optB88-vdW//r2SCAN+rVV10 gives H2 adsorbed on a full inhibitor layer of methanesulfonic acid (bound by MeSO3H → CH3SO3* + ½ H2; 5.6 per nm²) on bare TiN(100) (1.78 nm² cell) (remark: r2SCAN+rVV10 missed its lab check on layers' densities and losses) a molecular E_ads, negative for exothermic adsorption of -0.08 eV.

optB88-vdW//r2SCAN+rVV10 gives bis(hexafluoroacetylacetonato)copper adsorbed on a full inhibitor layer of aniline (bound by aniline → C6H6N* + ½ H2; 5.4 per nm²) on Cu(111) (clean surface) (slab cell with a surface area of 1.48 nm²) (remark: not checked against measurements; crowded by its periodic images) a molecular E_ads, negative for exothermic adsorption of -1.43 eV.

optB88-vdW//r2SCAN+rVV10 gives tetrakis(dimethylamido)hafnium adsorbed on a full inhibitor layer of phenylphosphonic acid (bound by PhPO3H2 + OH* → PC6H5O3* + H* + H2O; 3.3 per nm²) on amorphous HfO2 film surface with an areal OH density of 6.7/nm² (slab cell with a surface area of 1.19 nm²) (remark: not checked against measurements; one patch of a glass that a learned potential made) a molecular E_ads, negative for exothermic adsorption of -1.29 eV.

rev-vdW-DF2//r2SCAN+rVV10 gives MoO2Cl2 adsorbed on a full inhibitor layer of phenol (bound by phenol + OH* → C6H5O* + H2O; 4.1 per nm²), less one molecule per cell, on amorphous SiO2 film surface with an areal OH density of 4.1/nm² (slab cell with a surface area of 1.45 nm²) (remark: not checked against measurements; one patch of a glass that a learned potential made; the slab has a lower form) a molecular E_ads, negative for exothermic adsorption of -0.43 eV.

optB88-vdW//r2SCAN+rVV10 predicts that bis(cyclopentadienyl)dimethylhafnium adsorbed on a full inhibitor layer of butanethiol (bound by BuSH → C4H9S* + ½ H2; 6.1 per nm²) on bare W(110) (1.48 nm² cell) (remark: not checked against measurements) has a molecular E_ads, negative for exothermic adsorption of -0.60 eV.